DFT results

Crystal & Method & Remark & Thermochemical threshold energy at 0 K [eV] \\
\hline
gas-phase dissociative attachment (e + InCl2(NH3) → Cl + InCl(NH3)⁻, anion made up of weakly associated fragments) & r²SCAN-D4//ωB97X-D3(BJ) & not checked against measurements & 2.19 \\